We ran DFT-r2SCAN on CaCu5-type SrCu5 (remark: not checked against measurements) and found that its G/A (ballistic) across (0001) is 0.851 ×10¹⁵ S/m², its G/A (ballistic) across (10-10) is 0.560 ×10¹⁵ S/m², its G/A (ballistic) across (11-20) is 0.584 ×10¹⁵ S/m², its G/A (ballistic) across (10-11) is 0.793 ×10¹⁵ S/m² and its average Sharvin conductance per unit area over all plane orientations is 0.698 ×10¹⁵ S/m².
We ran r2SCAN + spin-orbit coupling on YPdSn in Pnma (r2SCAN structure, axes b < a < c) and found that its G/A (ballistic) across (111) is 0.420 ×10¹⁵ S/m².
When hexagonal intermetallic NbAu2 in P6/mmm (DFT-r2SCAN optimised crystal structure) is calculated with DFT-PBEsol (remark: the lattice has imaginary phonons at 295 K in one or more functionals), the G/A (ballistic) across (0001) is 0.626 ×10¹⁵ S/m², the G/A (ballistic) across (10-10) is 0.266 ×10¹⁵ S/m², the G/A (ballistic) across (11-20) is 0.271 ×10¹⁵ S/m² and the G/A (ballistic) across (10-11) is 0.567 ×10¹⁵ S/m².
We ran DFT-HSE06 on hexagonal intermetallic La3MgBi5 in P63/mcm (DFT-r2SCAN optimised crystal structure) (remark: without dispersion, so weakly bound layers or chains may lie too far apart) and found that its G/A (ballistic) across (0001) is 0.278 ×10¹⁵ S/m², its G/A (ballistic) across (10-10) is 0.205 ×10¹⁵ S/m², its G/A (ballistic) across (11-20) is 0.209 ×10¹⁵ S/m² and its G/A (ballistic) across (10-11) is 0.271 ×10¹⁵ S/m².
We ran RPBE on Heusler Pd2ZrAl (remark: not checked against measurements; the lattice has imaginary phonons at 295 K in one or more functionals) and found that its G/A (ballistic) across (001) is 0.595 ×10¹⁵ S/m², its G/A (ballistic) across (110) is 0.657 ×10¹⁵ S/m², its G/A (ballistic) across (111) is 0.707 ×10¹⁵ S/m² and its average Sharvin conductance per unit area over all plane orientations is 0.661 ×10¹⁵ S/m².
When orthorhombic scandium osmium boride Sc2Os5B4 in Pbam (DFT-r2SCAN optimised structure, c0 < a0 < b0) is calculated with DFT-HSE06 (remark: its Fermi surface is small, so slight doping could change this greatly), the G/A (ballistic) across (111) is 0.0472 ×10¹⁵ S/m².
We ran DFT-PBEsol on B13C2 in R-3m (r2SCAN structure) and found that its G/A (ballistic) across (0001) is 0.496 ×10¹⁵ S/m², its G/A (ballistic) across (10-10) is 0.345 ×10¹⁵ S/m², its G/A (ballistic) across (11-20) is 0.343 ×10¹⁵ S/m² and its G/A (ballistic) across (10-11) is 0.360 ×10¹⁵ S/m².
When CsCl-type RhAl (DFT-r2SCAN optimised crystal structure) is calculated with DFT-r2SCAN, the G/A (ballistic) across (001) is 0.470 ×10¹⁵ S/m², the G/A (ballistic) across (110) is 0.413 ×10¹⁵ S/m² and the G/A (ballistic) across (111) is 0.420 ×10¹⁵ S/m².
We ran LAK on orthorhombic barium nickel silicide BaNi2Si2 in Cmcm (DFT-r2SCAN optimised structure, b0 < a0 < c0) and found that its G/A (ballistic) across (001) is 0.276 ×10¹⁵ S/m², its G/A (ballistic) across (100) is 0.263 ×10¹⁵ S/m², its G/A (ballistic) across (010) is 0.284 ×10¹⁵ S/m², its G/A (ballistic) across (110) is 0.276 ×10¹⁵ S/m², its G/A (ballistic) across (101) is 0.286 ×10¹⁵ S/m² and its G/A (ballistic) across (011) is 0.311 ×10¹⁵ S/m².
When B2 OsSi (DFT-r2SCAN optimised crystal structure) is calculated with LAK, the G/A (ballistic) across (001) is 0.430 ×10¹⁵ S/m², the G/A (ballistic) across (110) is 0.454 ×10¹⁵ S/m² and the G/A (ballistic) across (111) is 0.466 ×10¹⁵ S/m².
When Pd3TlH in Pm-3m (r2SCAN structure) is calculated with DFT-HSE06, the G/A (ballistic) across (001) is 0.155 ×10¹⁵ S/m², the G/A (ballistic) across (110) is 0.159 ×10¹⁵ S/m² and the G/A (ballistic) across (111) is 0.163 ×10¹⁵ S/m².
We ran DFT-HSE06 on cubic silver cadmium antimonide AgCdSb in F-43m (DFT-r2SCAN optimised crystal structure) (remark: without dispersion, so weakly bound layers or chains may lie too far apart) and found that its G/A (ballistic) across (001) is 0.378 ×10¹⁵ S/m², its G/A (ballistic) across (110) is 0.388 ×10¹⁵ S/m² and its G/A (ballistic) across (111) is 0.399 ×10¹⁵ S/m².
When orthorhombic intermetallic Ni3Sn in Pmmn (a < b setting) is calculated with RPBE (remark: not checked against measurements), the G/A (ballistic) across (111) is 0.721 ×10¹⁵ S/m² and the average Sharvin conductance per unit area over all plane orientations is 0.710 ×10¹⁵ S/m².
We ran DFT-r2SCAN on orthorhombic intermetallic BaAg in Pnma (structure optimized with r2SCAN, axes chosen so that a > c > b) and found that its G/A (ballistic) across (001) is 0.241 ×10¹⁵ S/m², its G/A (ballistic) across (100) is 0.233 ×10¹⁵ S/m², its G/A (ballistic) across (010) is 0.279 ×10¹⁵ S/m², its G/A (ballistic) across (110) is 0.278 ×10¹⁵ S/m², its G/A (ballistic) across (101) is 0.246 ×10¹⁵ S/m² and its G/A (ballistic) across (011) is 0.274 ×10¹⁵ S/m².
When orthorhombic intermetallic LuNiGa4 in Cmcm (r2SCAN-optimized geometry with lattice parameters a < c < b) is calculated with DFT-HSE06, the G/A (ballistic) across (111) is 0.538 ×10¹⁵ S/m².
When tetragonal intermetallic SrPd2Bi2 in P4/nmm (DFT-r2SCAN optimised crystal structure) is calculated with DFT-r2SCAN (remark: without dispersion, so weakly bound layers or chains may lie too far apart), the G/A (ballistic) across (001) is 0.199 ×10¹⁵ S/m², the G/A (ballistic) across (100) is 0.451 ×10¹⁵ S/m², the G/A (ballistic) across (110) is 0.442 ×10¹⁵ S/m², the G/A (ballistic) across (101) is 0.429 ×10¹⁵ S/m² and the G/A (ballistic) across (111) is 0.429 ×10¹⁵ S/m².